Simulation summary

- AuAl intermetallic (P4/nmm): WC ΔE<sub>f</sub> -0.4 eV per atom [expt.: AuAl (phase not stated): formation enthalpy = -77.4 kJ/mol, or -0.401 eV/atom (assumed ordered)]
- Ca<sub>3</sub>Ag<sub>2</sub>Zn intermetallic (Cmmm), neutral interstitial hydrogen atom, periodic cell with 24 atoms: HSE06 density of states within about 0.4 eV of the Fermi energy 0.564 states/eV per atom
- hafnium titanium copper telluride (HfTi<sub>5</sub>CuTe<sub>2</sub>) (Amm2): PET-OMAD-S (machine-learned potential) V/N 18 Å^3/atom
- LaZnAsN (R3m): AM05 (remark: doubtful: it includes the strain energy of another functional's geometry) ΔE<sub>f</sub> -0.8 eV per atom
- MgHfAl<sub>2</sub> intermetallic (P4/mmm), substitutional silver on the magnesium site, 1 in every 8 substituted: r2SCAN+SOC density of states within about 0.4 eV of the Fermi energy 0.292 states/eV per atom
- (100)-oriented rutile IrO<sub>2</sub> surface, 4.5 Å thick: PBEsol density of states within about 0.2 eV of the Fermi energy 0.914 states/eV per atom
- ε-MoO<sub>3</sub>, substitutional bismuth on the molybdenum site, 1 in every 8 substituted: HSE06 (remark: doubtful: it includes the strain energy of another functional's geometry) energy of substitution 7.8 eV
- TiPtS3Se (P3m1), P substituting for S (site 3 of 3), 1 in 12: r2SCAN+D3(BJ) energy of substitution 2.1 eV
- (311)-oriented L12 TaCo<sub>3</sub> surface, 4.3 Å thick: HSE06 (remark: doubtful: it includes the strain energy of another functional's geometry) surface energy γ 1.9 J/m²
- tetragonal YMn₄Al₈ (I4/mmm, No. 139), neutral yttrium on the aluminum site (12-fold site), 26 atoms/cell: PBEsol density of states within about 0.4 eV of the Fermi energy 0.725 states/eV per atom
- Ag2HgGeSeTe3 (Cm), (010) surface, 4.4 Å film: vdW-DF2 (remark: doubtful: it includes the strain energy of another functional's geometry) surface energy γ 0.3 J/m²
- phenacite-type Ge<sub>3</sub>N<sub>4</sub>, substitutional gold on the germanium site, 1 in every 18 substituted: LDA net spin magnetisation per cell 1 μB, largest local spin magnetic moment μ<sub>spin</sub> 0.234 μB
- zinc blende BeS, substitutional antimony on the sulfur site, 1 in every 27 substituted: HSE06 computed largest energy gap near the Fermi level 2.214 eV, computed electronic gap between occupied and empty levels 0.000 eV, net spin magnetisation per cell 1 μB, largest local spin magnetic moment μ<sub>spin</sub> 0.431 μB [expt.: undoped BeS (F-43m): band gap = 5.5 eV]
- Ge<sub>4</sub>C (P-1), substitutional indium on the germanium site (site 4 of 4), 1 in every 24 substituted: LDA density of states within about 0.4 eV of the Fermi energy 0.096 states/eV per atom
- Ni<sub>2</sub>RhAl<sub>4</sub> intermetallic (I4/mmm): HSE06 computed energy band gap 0.0 eV
- Pd2MgAl (P4/mmm): r2SCAN density of states within about 0.4 eV of the Fermi energy 0.349 states/eV per atom
- titanium platinum sulfide (TiPtS<sub>4</sub>) (P-3m1), substitutional aluminum on the platinum site, 1 in every 6 substituted: MACE-MPA-0+D3(BJ) (machine-learned potential) energy of substitution -1.5 eV
- Cd<sub>2</sub>SnSiAs<sub>4</sub> (I-4): mBEEF computed energy band gap 0.5 eV
- MgNbRuAl intermetallic (F-43m), (110)-oriented surface, 8.8 Å thick: HISS work function 4.2 eV
- Pt<sub>4</sub>GaSn intermetallic (P4/mmm), (101)-oriented surface, 3.4 Å thick: PBEsol density of states within about 0.2 eV of the Fermi energy 0.374 states/eV per atom
- rubidium cobalt bismuth chloride (RbCoBiCl<sub>6</sub>) (P312), (11-20)-oriented surface, 10.0 Å thick: PBEsol (remark: doubtful: the gap is so narrow that the bands may be crossed or inverted) computed energy band gap 0.1 eV
- mercury chromium fluoride (HgCrF<sub>6</sub>) (R-3), neutral interstitial argon atom, periodic cell with 32 atoms: r2SCAN+rVV10 computed largest energy gap near the Fermi level 1.062 eV, computed electronic gap between occupied and empty levels 0.539 eV
- silver copper iron oxide (AgCuFe<sub>2</sub>O<sub>4</sub>) (P-6m2): r2SCAN largest local spin magnetic moment μ<sub>spin</sub> 4.053 μB
- Be12Mo (I4/mmm), neutral Mo-on-Be antisite (12-fold site), 52-atom cell: r2SCAN mean radial displacement of the defect's first coordination shell (positive outward) 0.092 angstrom, maximum host-atom displacement 0.249 angstrom
- Al<sub>2</sub>SSe<sub>2</sub> (I4<sub>1</sub>md), substitutional chlorine on the sulfur site, 1 in every 6 substituted: LDA (remark: doubtful) net spin magnetisation per cell 0.000 μB, largest local spin magnetic moment μ<sub>spin</sub> 0.000 μB
- BaAl2Ti2O8 (P-3), (10-11) surface, 12.3 Å film: r2SCAN EA 1.9 eV
- Ru<sub>2</sub>IrRhCo<sub>5</sub>Pt (Cm): MACE-MPA-0 (machine-learned potential) K<sub>0</sub> 243 GPa
- Ta<sub>5</sub>Mo<sub>3</sub> intermetallic (P4/mmm), neutral vacant molybdenum site (site 1 of 2), periodic cell with 32 atoms: r2SCAN density of states within about 0.4 eV of the Fermi energy 0.842 states/eV per atom
- yttrium rhodium germanide (YRhGe) (Pnma), (110)-oriented surface, 9.1 Å thick: r2SCAN+SOC work function 3.6 eV
- strontium zinc gallium silicide (Sr<sub>2</sub>Zn<sub>3</sub>Ga<sub>4</sub>Si) (P-4m2), neutral vacant gallium site (site 1 of 3), periodic cell with 30 atoms: LDA density of states within about 0.4 eV of the Fermi energy 0.336 states/eV per atom
- cobalt gallium germanide (Co<sub>2</sub>GaGe<sub>2</sub>) (P-3m1), (0001)-oriented surface, 4.7 Å thick: r2SCAN+rVV10 (remark: doubtful: it includes the strain energy of another functional's geometry) surface energy γ 1.3 J/m²
- SnGe<sub>3</sub>Si<sub>2</sub>N<sub>8</sub> (R-3m), neutral vacant silicon site, periodic cell with 56 atoms: r2SCAN mean radial displacement of the defect's first coordination shell (positive outward) 0.255 angstrom, maximum host-atom displacement 0.365 angstrom